When a C atom (in C2H3O; bonded to O and C, and to 3 Ta of the surface) of reacted acetic acid (split into C2H3O (on Ta) and OH (on Ta)) on clean Ta(110) (surface concentration Γ = 0.81 nm⁻²) is calculated with RPBE ΔSCF on r2SCAN+rVV10 geometries (remark: other products may be lower), the C 1s binding energy (referenced to the Fermi level, calibrated to one measured line) is 284.70 eV.

We ran PBEsol ΔSCF on r2SCAN+rVV10 geometries on a C atom (in C2H5; bonded to 2 H and C, and to Si of the surface) of reacted C2H4 (turned into C2H5 (with H from the slab, on Si)) on Si(100)-(2×1), with one H on each dimer atom (coverage 0.85 per nm²) (remark: other products may be lower) and found that its C 1s BE (vs. E_vac of the adsorbate-free surface, one-point calibration to experiment) is 288.83 eV.

We ran r2SCAN ΔSCF on r2SCAN+rVV10 geometries on a C atom (bonded to 3 H and N; one of 2 alike) of intact adsorbed HNMe2 on non-crystalline Al2O3 carrying 7.2 fluorine atoms per nm² of surface (surface concentration Γ = 0.90 nm⁻²) (remark: its lab check passed, but had no case like this; one small patch, and a learned potential made the glass; the surface is metastable, as it has a lower form) and found that its C 1s BE (vs. E_vac of the adsorbate-free surface, one-point calibration to experiment) is 292.45 eV.

When a C atom (bonded to 2 F and C, and to Ru of the surface) of intact adsorbed hexafluorobutadiene on Ru(0001), with a quarter layer of O in hcp hollows (2×2) (coverage 0.99 per nm²) is calculated with PBEsol ΔSCF on r2SCAN+rVV10 geometries (remark: its lab check passed, but had no case like this; at best metastable, as a reacted form is lower; a bond of the surface opens), the C 1s binding energy (referenced to the Fermi level, calibrated to one measured line) is 287.43 eV.

We ran PBEsol ΔSCF on r2SCAN+rVV10 geometries on a C atom (in C6H15InN; bonded to 2 H and 2 C) of reacted (3-dimethylaminopropyl)dimethylindium (split into C6H15InN (on Cu) and CH3 (on Cu)) on bare Cu(111) (coverage 1.14 per nm²) (remark: its lab check passed, but had no case like this; other products may be lower) and found that its C 1s binding energy (referenced to the Fermi level, calibrated to one measured line) is 284.65 eV.

We ran PBEsol ΔSCF on r2SCAN+rVV10 geometries on a C atom (in C3H9OSi; bonded to 3 H and Si; one of 3 alike) of reacted SiMe3(OMe) (split into C3H9OSi (on Al and Ru) and CH3 (on Al and Ru)) on bare RuAl(110) surface (surface concentration Γ = 1.00 nm⁻²) (remark: its lab check passed, but had no case like this; other products may be lower; the hole is probably overscreened in this small cell) and found that its C 1s binding energy (referenced to the Fermi level, calibrated to one measured line) is 284.24 eV.

We ran RPBE ΔSCF on r2SCAN+rVV10 geometries on a C atom (in C3H7Si; bonded to 2 H and 2 C) of reacted Si(nPr)Cl3 (split into C3H7Si (on Mo) and 3 × Cl (on Mo)) on bare Mo(110) (coverage 0.89 per nm²) (remark: its lab check passed, but had no case like this; other products may be lower; a charge-transfer final state, so the main line may lie higher) and found that its C 1s binding energy (referenced to the Fermi level, calibrated to one measured line) is 284.76 eV.

We ran r2SCAN ΔSCF on r2SCAN+rVV10 geometries on a C atom (in CHF2; bonded to H and 2 F, and to C of the surface) of reacted CF2 (turned into CHF2 (with H from the slab, on C)) on amorphous SiO2 with 4.1 Si-CH3 per nm² (coverage 0.69 per nm²) (remark: its lab check passed, but had no case like this; one small patch, and a learned potential made the glass; other products may be lower) and found that its C 1s BE (vs. E_vac of the adsorbate-free surface, one-point calibration to experiment) is 294.59 eV.

When a C atom (in C13H17HfO; bonded to H, 2 C and Hf; one of 8 alike) of the adsorbed product of the step O-H* + Hf(MeCp)2Me(OMe) → O-Hf(MeCp)2(OMe)* + CH4 on hydroxylated monoclinic HfO2(-111), with 2.3 terminal OH and 2.3 bridging OH per nm² (coverage 0.76 per nm²) is calculated with r2SCAN ΔSCF on r2SCAN+rVV10 geometries (remark: its lab check passed, but had no case like this; the product may have lower forms), the C 1s BE (vs. E_vac of the adsorbate-free surface, one-point calibration to experiment) is 289.71 eV.

We ran r2SCAN ΔSCF on r2SCAN+rVV10 geometries on a C atom (bonded to 3 H and C; one of 2 alike) of intact adsorbed iPrOH on a-InGaZnO4 with OH coverage of 6.9 nm⁻² (surface concentration Γ = 0.86 nm⁻²) (remark: its lab check passed, but had no case like this; one small patch, and a learned potential made the glass; the surface is metastable, as it has a lower form) and found that its C 1s BE (vs. E_vac of the adsorbate-free surface, one-point calibration to experiment) is 290.15 eV.

We ran r2SCAN ΔSCF on r2SCAN+rVV10 geometries on a C atom (bonded to 3 H and C) of intact adsorbed EtSH on Ir(111) surface with a 1/4 ML (2×2) oxygen overlayer in fcc hollow sites (surface concentration Γ = 0.98 nm⁻²) (remark: its lab check passed, but had no case like this; the hole is probably overscreened in this small cell) and found that its C 1s binding energy (referenced to the Fermi level, calibrated to one measured line) is 285.18 eV.

We ran RPBE ΔSCF on r2SCAN+rVV10 geometries on a C atom (in C2H5; bonded to 3 H and C) of reacted ZnEt2 (split into C2H5Zn (on Al) and C2H5 (on Al)) on clean Al(111) (surface concentration Γ = 0.91 nm⁻²) (remark: its lab check passed, but had no case like this; other products may be lower) and found that its C 1s binding energy (referenced to the Fermi level, calibrated to one measured line) is 284.41 eV.

We ran RPBE ΔSCF on r2SCAN+rVV10 geometries on a C atom (bonded to 3 H and C) of intact adsorbed HNEtMe on bare NiSi (010) substrate (Pnma axes, b < a, c) (surface concentration Γ = 0.89 nm⁻²) (remark: its lab check passed, but had no case like this; the thin slab distorts; the surface is metastable, as it has a lower form; the hole is probably overscreened in this small cell) and found that its C 1s binding energy (referenced to the Fermi level, calibrated to one measured line) is 285.87 eV.

We ran RPBE ΔSCF on r2SCAN+rVV10 geometries on a C atom (bonded to N and C) of gaseous acetonitrile (MeCN) (single molecule in vacuum) and found that its carbon 1s ionisation energy referred to the vacuum level and calibrated against one measured line is 292.56 eV and its C 1s core-level shift with respect to C bound to 4 H atoms in gaseous CH4 is 1.72 eV.

We ran PBEsol ΔSCF on r2SCAN+rVV10 geometries on a C atom (bonded to 3 H and Al, and to Al of the surface) of intact adsorbed AlMe3 on bare AlN(10-10) surface (surface concentration Γ = 1.08 nm⁻²) (remark: its lab check passed, but had no case like this; at best metastable, as a reacted form is lower) and found that its C 1s BE (vs. E_vac of the adsorbate-free surface, one-point calibration to experiment) is 288.89 eV.